Computed values

hybrid DFT (HSE06) gives a (110)-oriented TiTaWAl surface (P4mm) (11.5 Å thick) a theoretical band gap of 0.0 eV.

DFT (r2SCAN) predicts that La8AgSn2 (C2/m) has a volume per atom of 33 Å³/atom.

PET-MAD-S 1.6 (machine-learned potential) gives Cu2SiSe3 (Imm2) (remark: without LO-TO splitting) a highest optical phonon frequency at Γ of 430 1/cm.

AM05 gives a neutral Na-on-Hg antisite in NaBaHgBi (F-43m) (32-atom cell) (remark: doubtful) a total spin moment m_s of the cell of 0.001 μB and a highest spin magnetic moment among all atomic sites of 0.000 μB.

hybrid DFT (HSE06) predicts that a (10-10)-oriented CuAuO2 surface (P63/mmc) (12.9 Å thick) has an electron work function of 6.4 eV.

DFT (r2SCAN) gives TiWAg3Al3 (Pmmm) a density of states within about 0.4 eV of the Fermi energy of 0.627 states/eV per atom.

DFT (PBEsol) predicts that Fe2Co3Ni2 (C2/m) (remark: without LO-TO splitting) has a highest optical phonon frequency at Γ of 283 1/cm.

hybrid DFT (HSE06) predicts that the point defect Ni_Pd in Ca2Pd2Cu (C2/m) (1 of 12 replaced) has a density of states within about 0.4 eV of the Fermi energy of 0.283 states/eV per atom.

vdW-DF2 predicts that LaAuO (R-3m) (remark: doubtful: it includes the strain energy of another functional's geometry) has an E_f of -2.4 eV per atom.

r2SCAN-L predicts that Ru4Rh5 (I4/mmm) (remark: doubtful: it includes the strain energy of another functional's geometry) has an E_f of 0.0 eV per atom.

DFT (PBEsol) gives the point defect O_i× in Co5Ge (Cmmm) (36-atom supercell, Co-rich conditions) an energy of formation of 0.9 eV.

hybrid DFT (HSE06) gives a (010)-oriented CdHg4S5 surface (Cm) (8.3 Å thick) a mean nearest-neighbour distance of 2.481 Å, an extent of the slab's atomic coordinates along the surface normal of 6.685 Å and a shortest interatomic contact of 2.469 Å.